[PET-MAD-S 1.6 (machine-learned potential)] monoclinic In6NP3As2 in Cm, monoclinic: θD from the mean sound velocity = 272.4 K
[CHGNet 0.3.0 (machine-learned potential)] monoclinic MoW2Al3O12 in C2/m, monoclinic: θD from the mean sound velocity = 490.2 K